When the (100) surface of HfTiZnGa [I-4m2] (6.2 Å film) is calculated with LDA (remark: doubtful: it includes the strain energy of another functional's geometry), the surface energy σ is 1.98 J m⁻².
When a (100) slab of Ge2HfNi [Pmn21] (film thickness 7.8 Å) is calculated with r²SCAN, the workfunction is 4.27 eV.
When GeTaV [P4/nmm] is calculated with BEEF-vdW, the mean density of states in a window of roughly ±0.4 eV centred on E_F is 0.591 states/eV per atom.
We ran PET-OMat-S (machine-learned potential) on a (11-20) slab of CoNi2Ru [P-6m2] (film thickness 6.4 Å) and found that its surface energy σ is 2.42 J m⁻².
We ran mBEEF on a (11-20) slab of CN3VW3 [P3m1] (film thickness 7.1 Å) and found that its mean density of states in a window of roughly ±0.2 eV centred on E_F is 0.426 states/eV per atom.
When IrPt2Sn4 [R-3m] is calculated with PET-OMat-S (machine-learned potential), the shear modulus (VRH average) is 36.49 GPa, the Hill-averaged Young's modulus is 98.86 GPa, the elastic tensor component C11 is 151.2 GPa, the elastic tensor component C12 is 103.1 GPa, the elastic tensor component C13 is 78.06 GPa and the elastic tensor component C33 is 201.2 GPa.
We ran HSE06 on germanium replacing aluminum (Ge_Al) in AgAl2CuS4 [I-42m] (substituted fraction x = 1/8) (remark: doubtful: it includes the strain energy of another functional's geometry) and found that its energy of substitution is 3.23 eV.
We ran SevenNet-l3i5 (machine-learned potential) on V8Cr [I4/mmm] and found that its shear modulus (VRH average) is 49.79 GPa, its Hill-averaged Young's modulus is 137.2 GPa, its elastic tensor component C11 is 272.2 GPa, its elastic tensor component C12 is 142.5 GPa, its elastic tensor component C13 is 143.3 GPa and its elastic tensor component C33 is 285.9 GPa.
When the (010) surface of Cu2InSe2S [Cc] (5.9 Å film) is calculated with PBEsol, the workfunction is 5.58 eV.
When a (001) slab of HfPd2Pt [Cmcm] (film thickness 6.9 Å) is calculated with r²SCAN, the mean density of states in a window of roughly ±0.2 eV centred on E_F is 0.435 states/eV per atom.
When a (100) film of Fe2CoPdNi2 (about 11 Å thick (on the ordered crystal's own axes), with Mn for the outermost Ni) is calculated with r²SCAN, the magnetic moment is 2.00 μ_B/atom.
We ran r²SCAN on TiMo2Al8 [Cm] and found that its cell parameter a is 9.241 angstrom, its b-axis lattice constant is 3.710 angstrom and its c-axis length is 9.934 angstrom.